Cd$_{5}$ZnSe$_{6}$ in P3m1, neutral Se self-interstitial (Se$_{i}$), relative to the pure elements, supercell of 36 atoms
functional: PET-MAD-S 1.6 (machine-learned potential)
formation energy: 0.92 eV

Hf2ZrCo2Si3 in Cmcm, neutral Si vacancy (next to 2 Co, 4 Hf and 3 Zr), 48-atom cell, from the pure elements
functional: PET-MAD-S 1.6 (machine-learned potential)
formation energy: 3.65 eV

Cs$_{2}$IrClBr$_{5}$ in I4mm, neutral missing Cs atom (VCs), relative to the pure elements, supercell of 36 atoms
functional: optB86b-vdW
remark: doubtful: it includes the strain energy of another functional's geometry
formation energy: 4.99 eV

Sr$_{3}$Ag$_{2}$ in R$\bar{3}$, neutral missing Sr atom (VSr) (14-fold site), Ag-rich limit, 30-atom supercell
functional: r²SCAN
formation energy: 0.53 eV

Cd$_{4}$Zn$_{4}$S$_{5}$Te$_{3}$ in P3m1, neutral missing Zn atom (VZn) (next to 3 S and 1 Te), relative to the pure elements, supercell of 48 atoms
functional: r²SCAN
formation energy: 2.99 eV

TaW$_{2}$Mo in F$\bar{4}$3m, neutral missing Mo atom (VMo), relative to the pure elements, supercell of 32 atoms
functional: PET-MAD-S 1.6 (machine-learned potential)
formation energy: 3.05 eV

Ti$_{4}$ZnInN$_{2}$ in P$\bar{6}$m2, neutral antisite Ti on the In sublattice (TiIn), relative to the pure elements, supercell of 32 atoms
functional: PBEsol
formation energy: 0.76 eV

YbMnSb$_{2}$ in P4/nmm, neutral missing Mn atom (VMn), relative to the pure elements, supercell of 32 atoms
functional: MACE-MPA-0 (machine-learned potential)
formation energy: -0.28 eV

Hf10Ga6C in P-31m, neutral Hf vacancy (site 3 of 3), 34-atom cell, from the pure elements
functional: r²SCAN
formation energy: 4.30 eV

GeSi2 in Fmmm, neutral Ge vacancy (next to 4 Si), 60-atom cell, Si-rich
functional: r²SCAN
remark: doubtful: this method may have relaxed the cell to another structure than the given one
formation energy: 3.76 eV

IrPdZnSn in I-4m2, neutral Sn vacancy, 32-atom cell, from the pure elements
functional: r²SCAN+D3(BJ)
formation energy: 1.57 eV

WB4 in P63/mmc, neutral B interstitial, 40-atom cell, W-rich
functional: PBEsol
formation energy: 3.87 eV